interstitial H atom near the interface of SiO2 with GaN(1-100), 1.3 Å into the GaN from interface 2, bonded to 1 N at charge +1, bonded to 3 Ga at charge -1 by HISS (remark: one site in one model; its depth differs with its charge; the same calculation in HSE06 missed its lab check) => transition level above valence band of GaN (+1/-1) 3.51 eV
an N dangling bond (backed by three Ga) with S in place of the N near the interface of Si3N4 on the polar faces of GaN, 1.0 Å into the GaN from interface 2, the N face, (000-1), of GaN against Si3N4 by DFT-r2SCAN (remark: one site in one model; a metastable level in HSE06; the carrier is trapped on other atoms nearby; the same calculation in HSE06 missed its lab check) => transition level above valence band of GaN (+1/0) 0.40 eV
Ga vacancy near the HfO2/GaN(0001) interface, 4.2 Å into the GaN from interface 2, the N face, (000-1), of GaN against HfO2, at a site bonded to 4 N by DFT-r2SCAN (remark: one site in one model; a metastable level in HSE06; the same calculation in HSE06 missed its lab check) => transition level above valence band of GaN (0/-1) 0.89 eV
N vacancy with 2 H atoms added near the interface between Al2O3 and GaN(0001), 4.1 Å into the GaN from interface 1, the Ga face, (0001), of GaN against Al2O3 by DFT-r2SCAN (remark: one site in one model; one charge is only metastable; the same calculation in HSE06 missed its lab check) => transition level above valence band of GaN (+2/+1) -0.58 eV, transition level above valence band of GaN (+1/0) 2.66 eV, transition level above valence band of GaN (+1/-1) 2.55 eV, transition level above valence band of GaN (0/-1) 2.44 eV
interstitial H atom near the interface of Al2SiO5 with GaN(0001), 2.8 Å into the amorphous Al2SiO5 from interface 2, the N face, (000-1), of GaN against Al2SiO5, bonded to 1 O at charge +1, bonded to 1 Al at charge -1 by DFT-HSE06 (remark: one site in one model; a metastable level; not converged with the cell's size; this method missed its lab check) => transition level above valence band of GaN (0/-1) 1.54 eV, transition level below conduction band of GaN (0/-1) 1.67 eV, transition level above valence band of amorphous Al2SiO5 (0/-1) 2.45 eV, transition level below conduction band of amorphous Al2SiO5 (0/-1) 3.26 eV